DFT results

Task: estimate the r2SCAN on HSE06 geometries result for F substituting for C in zinc-blende carborundum (3C polytype, charge +2, spin 1/2, about C3v symmetry, nucleus: C with 4 Si at 1.87 to 1.89 Å, 4.53 Å from the atom with the most spin, mean of 3 alike) (remark: probably depends on the cell's size; in a test radical the isotropic part was over 25% off the all-electron value).
Answer: isotropic ¹³C hyperfine coupling a 16.2 MHz and axial ¹³C hyperfine coupling b (A∥ = a + 2b) 0.25 MHz

Task: estimate the r2SCAN on HSE06 geometries result for substitutional O in diamond (carbon) (charge -1, spin 1/2, about Cs symmetry, nucleus: C with 3 C at 1.47 to 1.49 Å, with the most spin) (remark: in a test radical the isotropic part was over 25% off the all-electron value).
Answer: isotropic ¹³C hyperfine coupling a 203 MHz and axial ¹³C hyperfine coupling b (A∥ = a + 2b) 68.1 MHz